Calculated properties

When FeAlO(PO4) in No. 14 is calculated with hybrid DFT (HSE06), the sizes of the largest moments within atomic spheres (Fe) is 3.42 μB.
We ran hybrid DFT (HSE06) on Cd2UTcO8 in Cmmm and found that its sizes of the largest moments within atomic spheres (Tc) is 0.50 μB.